Simulation summary

AuCuGa2O4 [P-6m2] was studied in PBEsol (remark: without LO-TO splitting), where its highest zone-center phonon equals 727 cm-1.
Within rVV10, SnSr2I6 [C2/m] (remark: without LO-TO splitting) is found to have a highest zone-center phonon of 142 cm-1.